Calculated properties

formula & space group & system & functional & remark & result \\
\hline
gaseous MgCp(SiMe3) & - & name: (cyclopentadienyl)(trimethylsilyl)magnesium & r2SCAN-D4//ωB97X-D3(BJ) & not checked against measurements; the ion is at best metastable & adiabatic electron affinity 0.12 eV; anion vertical detachment energy 0.61 eV \\
NbSi2 & P6222 & O bound to the Nb vacancy, O neighboring 3 Si, incl. Nb vacancy formation, μ_O from H2O with H2 as product, μ_Nb from pure Nb & r2SCAN+rVV10 on rescaled r2SCAN geometries & not checked against measurements & solution energy (without zero-point energy) 4.45 eV; solution energy (with zero-point energy from r2SCAN) 4.23 eV \\
NbB2 & P6/mmm & beryllium diffusion via vacancies, Nb-site substitutional–vacancy pair, vacancy also on the Nb site & optB86b-vdW on r2SCAN geometries & the same calculation in r2SCAN missed its lab check & activation energy of diffusion at a fixed vacancy concentration 4.73 eV \\
4H-SiC(0001) with one Si–OH bond at every outermost Si atom & - & band of the O-H stretch of weakly hydrogen-bonded OH bonded to Si (3 modes per cell) at the reacting site after the step O-H* + HfCl4 → O-HfCl3* + HCl, computational cell 1.0 nm² in area & GGA-PBEsol & not checked against measurements; an idealized termination; the product may have lower forms; rough, from few k-points & infrared intensity (per cell, summed over both in-plane directions) 880 km/mol \\
indium gallium oxide (amorphous, 2 In per 1 Ga) & - & In atom (with a share of the trapped electrons; neighbours O at 2.14, 2.19, 2.23, 2.27 and 2.44 Å; nearest metal Ga at 3.14 Å; 2.06 Å from the defect) at an O vacancy (charge 0; the missing O was bonded to 2 In and 2 Ga; nearest metals Ga at 1.6 Å, In at 2.1 Å, Ga at 2.2 Å, In at 2.4 Å and Ga at 3.4 Å) & r²SCAN & not checked against measurements; a learned potential made the glass; the structure isn't a minimum in HSE06; with the core hole its sign may differ & initial-state In 1s binding-energy shift (relative to its element's mean in the defect-free film) 0.60 eV; initial-state In 1s binding-energy shift (relative to the same atom without the defect) 0.16 eV \\
amorphous In-Ga-Zn oxide (In:Ga:Zn = 2:1:3) & - & O atom (bonded to 4 Zn; 3.04 Å from the defect) at interstitial H (charge -1; as H on metal; nearest metals Zn at 1.7 Å, Ga at 1.8 Å, In at 2.6 Å, Ga at 3.0 Å and Zn at 3.0 Å) & r²SCAN & not checked against measurements; a learned potential made the glass; usually not the lowest form at this charge; without the cell's charged background, about 0.2 eV higher per unit of positive charge; with the core hole its sign may differ & initial-state O 1s binding-energy shift (relative to its element's mean in the defect-free film) -0.06 eV; initial-state O 1s binding-energy shift (relative to the same atom without the defect) 0.10 eV \\
InP & - & phosphorus-sulfur pair (PIn–SP), charge +1, C3v symmetry, atom: the defect's P, with 3 P as neighbours & r²SCAN & further local modes may be missing & on-site force constant (stiffest axis, with all other atoms held) 9.86 eV/Å²; on-site force constant (middle axis, with all other atoms held) 9.86 eV/Å²; on-site force constant (softest axis, with all other atoms held) 7.84 eV/Å² \\
gallium zinc oxide (amorphous, 2 Ga per 1 Zn) & - & O atom (neighbours Ga at 1.85 Å (which has 4 O), Zn at 1.94 Å (4 O), Zn at 2.09 Å (4 O), Zn at 2.14 Å (2 O); 2.93 Å from the defect) at an O vacancy (charge 0; the missing O was bonded to 1 Ga and 2 Zn; nearest metals Zn at 1.3 Å, Ga at 1.8 Å, Zn at 2.8 Å, Ga at 3.0 Å and Zn at 3.1 Å), smeared by 1 eV, energy axis anchored to the peak position measured for ZnO & LAK with a full core hole on r2SCAN geometries & not checked against measurements; a learned potential made the glass; includes a lasting rearrangement of the glass & peak cross-section of the O K-edge absorption (1st of 2 peaks) 1.04 Mb; peak cross-section of the O K-edge absorption (2nd of 2 peaks) 0.37 Mb \\
theta-Al2O3 & C2/m & fluorine-fluorine pair (FO–FO), charge +1, spin 1/2, on the O site with 3 Al at a mean 1.83 Å and the O site with 3 Al at a mean 1.79 Å, about C1 symmetry, nucleus: F with 3 Al at 1.85 to 2.12 Å, part of the defect, 1.85 Å from the atom with the most spin & r2SCAN on HSE06 geometries & this charge is never the stable one; in a test radical the isotropic part was over 25% off the all-electron value & isotropic ¹⁹F hyperfine coupling a 733 MHz; axial ¹⁹F hyperfine coupling b (A∥ = a + 2b) 54.5 MHz \\
Ru & P63/mmc & ordered alloy with Zn substituting for 1 of 16 Ru atoms, neutral Ru15Zn supercell, space group P-6m2, uniaxial tension along [0001], all other stress components relaxed & RPBE & - & true tensile stress (at 15% tensile strain) 28.0 GPa; true tensile stress (at 17.5% tensile strain) 26.9 GPa \\
gallium zinc oxide (amorphous, 5 Ga per 1 Zn) & - & O atom (bonded to 3 Ga; 3.56 Å from the defect) at interstitial H (charge +1; as a hydroxyl; nearest metals Ga at 2.4 Å, Ga at 2.5 Å, Ga at 2.9 Å, Ga at 3.1 Å and Zn at 3.3 Å) & LAK on r2SCAN geometries & such values missed their lab check; a learned potential made the glass & quadrupole coupling C_Q of ¹⁷O 4.99 MHz \\
gaseous Al(OAc)2 & - & name: bis(acetato)aluminium & binary-encounter-Bethe (BEB) theory on G0W0 levels//ωB97X-D3(BJ) & not checked against measurements & electron energy at the peak of the ionization cross section 84 eV \\
indium zinc oxide (amorphous, 2 In per 1 Zn) & - & O atom (bonded to 1 In and 2 Zn; to 2 In and 2 Zn without the defect; 3.39 Å from the defect) at an O vacancy holding two H (charge +2; as one H on metal and a hydroxyl; the missing O was bonded to 1 In and 2 Zn; nearest metals Zn at 1.7 Å, In at 2.1 Å, Zn at 2.5 Å, In at 3.4 Å and In at 3.5 Å) & HSE06 on r2SCAN geometries & such values missed their lab check; a learned potential made the glass & quadrupole coupling C_Q of ¹⁷O 4.97 MHz \\
NbC & Fm-3m & Na migration by the vacancy mechanism, on Nb's site, paired with a vacancy of Nb & PBEsol on r2SCAN geometries & the same calculation in r2SCAN missed its lab check; the ideal crystal is unstable in this method; an upper bound & activation energy of diffusion at a fixed vacancy concentration 4.43 eV \\
Ge(100)-(2×1), with one H on each dimer atom & - & etch step (*Ge)2(*GeH)Ge• + CHF3(g) → (*Ge)2(*GeH)GeF + CHF2(g) (the dangling bond taking F from CHF3), 1.28 nm² cell & transition-state theory on HSE06-D3(BJ)//r2SCAN+rVV10 with a ωB97M-V cluster correction & r2SCAN+rVV10 missed its lab check on barriers; semilocal DFT tends to lower or remove radicals' barriers & log10 of the rate of crossing the barrier in s⁻¹ (from the gas at 1 Torr, per free site, 25 °C) -25.5; log10 of the rate of crossing the barrier in s⁻¹ (from the gas at 1 Torr, per free site, 250 °C) -13.0; log10 of the rate of crossing the barrier in s⁻¹ (from the gas at 1 Torr, per free site, 600 °C) -6.2; log10 of the rate constant of crossing the barrier in s⁻¹ (from the adsorbed state, 25 °C) -17.6; log10 of the rate constant of crossing the barrier in s⁻¹ (from the adsorbed state, 250 °C) -4.4 \\
cubic BN & - & lanthanum incorporated on the boron sublattice (LaB), net charge +2 e & GGA-PBEsol & from a small supercell, whose images affect the defect strongly & on-site force constant of La (softest direction) 30.5 eV/Å²; on-site force constant of La (intermediate direction) 30.5 eV/Å²; on-site force constant of La (stiffest direction) 62.0 eV/Å² \\
cubic In2O3 & - & carbon incorporated on the oxygen sublattice (CO), total spin moment of 0 μB in the +6 charge state and 1 μB in the +5 charge state & HSE & it has rearranged away from the named sites; one charge is never the lowest (negative U); an unsure charge correction; the host also self-traps holes; from an extrapolated curve; such barriers missed their lab check, and real ones can be far lower & Marcus capture barrier (hole capture at charge +5) 0.40 eV \\
Br-covered Ir(100) at a coverage of 13.6 Br atoms/nm², starting from the clean surface & - & periodic surface cell, 1.18 nm² in area & r2SCAN+rVV10 & a rebuilt layer, which a real surface needn't reach; from a provisional projection & mean ICOHP of the intact back bonds to Ir before the modification (surface Ir bonded to 1 Br of the added atoms) -1.61 eV; mean ICOHP of the intact back bonds to Ir after the modification (surface Ir bonded to 1 Br of the added atoms) -1.60 eV \\
Si diffusion along the coincidence interface of Ir(111) with Ti-terminated TiN(111) & - & matched at 16:13 surface cells, rotated by 13.9°, TiN strained by 0.8% and 0.8% & GGA-PBEsol & the same calculation in r2SCAN missed its lab check; an idealized interface; metastable, as the host can rebuild around the defect & activation energy including any defect formation (along [-101]) 3.44 eV; activation energy including any defect formation (along [1-21]) 3.44 eV; activation energy in the easiest direction minus the bulk's -0.17 eV; activation energy in the easiest direction minus the bulk's, plus the segregation energy -0.25 eV \\
the product complex of the gas-phase protolysis HfF3I + HI → HfF2I2 + HF & - & singlet & ωB97X-D3(BJ) & - & entropy at 298 K and 1 bar relative to the separated reactants -125.0 J/(mol K); total Hirshfeld charge on the first reactant's atoms -0.07 e \\
zircon-type ZrSiO4 & - & phosphorus-hydrogen pair (P_Si–H_i), charge -2, C1 symmetry, local vibrational mode: the 2nd highest of 2, a bend or wag of H across its bond to P & r²SCAN & the structure may be metastable in r2SCAN & harmonic wavenumber 1517 cm-1 \\
the reaction CH3C(CH2)NH2* → CH2C(CH2)NH2* + H* on Ni/Si-terminated NiSi(010) (axes b < a < c) & - & - & harmonic transition-state theory on r2SCAN+rVV10//rev-vdW-DF2 & the same calculation in rev-vdW-DF2 missed its lab check on barriers; a much lower path may exist & log10 of the forward rate constant in s⁻¹ (200 °C) -2.7; log10 of the forward rate constant in s⁻¹ (300 °C) 0.2; log10 of the forward rate constant in s⁻¹ (400 °C) 2.3; log10 of the backward rate constant in s⁻¹ (300 °C, per site at unit coverages) 0.3; log10 of the reaction probability per collision from the gas (300 °C) 0.0 \\
the aqueous cleavage of the In-O bond of In(OH)2(H2O)-OZn(OH)(H2O)2 (a cluster model of an oxide of In, Ga, Zn or Sn, such as IGZO or ITO) by oxalic acid & - & 3 further explicit waters, etchant at 1 mol/L, a path on which the metal first binds the new group & r2SCAN-D4/SMD//B3LYP-D4 & this method missed its lab check; includes the metal's uptake of water; the metal may hold too few waters; forms with a further bridge, which can be much lower, were left out & Gibbs energy of the first transition state relative to the separated reactants (In-O forms, 25 °C) -76.4 kJ/mol; Gibbs energy of the second transition state relative to the separated reactants (In-O forms, 25 °C) -94.5 kJ/mol; Gibbs energy of the second intermediate relative to the separated reactants (with the bond whole and a new group other than water on the metal, 25 °C) -127.1 kJ/mol; Gibbs energy of the third transition state relative to the separated reactants (In-O breaks and H transfer, 25 °C) -83.1 kJ/mol \\
uncoated RuO2(110) substrate & - & ordered monolayer of the carboxylic acid C5H10O2 (R-COOH → RCOO* + H*, R = butyl, H* on a surface anion), 1-molecule cell, 2.55 molecules/nm² & optB88-vdW on rev-vdW-DF2 geometries & not checked against measurements; r2SCAN+rVV10's magnetism here may be an artefact; noisy by about 0.05 eV & work function of the uncoated surface 5.75 eV \\